Simulation summary

compound & space group & case & functional & result \\
\hline
tetragonal InMn2NaSe4 & I-42m, tetragonal & - & GGA-PBE & crystallographic density Dx 4.223 g cm⁻³; mean NN distance 2.580 Å; a-axis lattice constant 6.146 Å; c-axis lattice parameter 11.73 Å; mean distance d_avg of the 4 nearest atoms from the Se site 2.627 Å \\
CoRhAl2 & P4/mmm & - & GGA-PBE & crystallographic density Dx 7.108 g cm⁻³; mean NN distance 2.518 Å; a-axis lattice constant 2.941 Å; c-axis lattice parameter 5.829 Å; mean distance d_avg of the 14 nearest atoms from the Rh site 2.733 Å \\
InScN2 & P3m1 & P3m1 order with 12% unlike pairs & LDA & crystallographic density Dx 5.580 g cm⁻³; mean NN distance 2.094 Å; a-axis lattice constant 3.595 Å; c-axis lattice parameter 19.97 Å \\
Ga2Al2PN3 & Amm2 & Ama2 order & GGA-PBE & crystallographic density Dx 4.138 g cm⁻³; mean NN distance 1.999 Å; a-axis lattice constant 3.357 Å; b lattice parameter 6.714 Å; c-axis lattice parameter 9.487 Å \\
tetragonal Co3Mn2Pt2 & I4/mmm, tetragonal & - & GGA-PBE & crystallographic density Dx 13.06 g cm⁻³; mean NN distance 2.495 Å; a-axis lattice constant 2.628 Å; c-axis lattice parameter 24.92 Å; mean distance d_avg of the 12 nearest atoms from the Mn site 2.570 Å \\
cubic AlCl6Cs2Na & Fm-3m, cubic & biaxially strained by -2% in the (001) plane & GGA-PBEsol & crystallographic density Dx 3.391 g cm⁻³; mean NN distance 2.605 Å; shortest Cl–X distance (X in the first shell) 2.315 Å; longest center-to-vertex distance in the Cl coordination polyhedron 2.348 Å; (001) out-of-plane strain 1.329 % \\
tetragonal ordered HgS0.2Te0.8 & I4/mmm, tetragonal & - & GGA-PBE & crystallographic density Dx 9.204 g cm⁻³; mean NN distance 2.894 Å; a-axis lattice constant 4.278 Å; c-axis lattice parameter 30.47 Å; mean distance d_avg of the 6 nearest atoms from the Hg site 3.034 Å \\
rhombohedral CuMgO2 & R-3m, rhombohedral & - & GGA-PBEsol & crystallographic density Dx 5.324 g cm⁻³; mean NN distance 2.099 Å; a-axis lattice constant 2.999 Å; c-axis lattice parameter 14.40 Å; mean distance d_avg of the 6 nearest atoms from the Cu site 2.123 Å \\